When a surface Ta atom (bonded to 5 N, and to Si of the adsorbate; 0.6 Å below the adsorbate-free surface's top heavy atom) beside reacted SiH2I2 (split into H2ISi (on Ta) and I (on Ta)) on clean, distorted cubic TaN(100) surface (coverage 0.65 per nm²) is calculated with r²SCAN ΔSCF on r²SCAN+rVV10 geometries (remark: its lab check passed, but had no case like this; the thin slab distorts; the surface is metastable, as it has a lower form; the slab is probably too thin, so it may be 0.4 eV off; its calibration, in a metal, may not carry over; other products may be lower), the Fermi-referenced Ta 4f7/2 XPS binding energy calibrated to a single measured peak is 23.75 eV.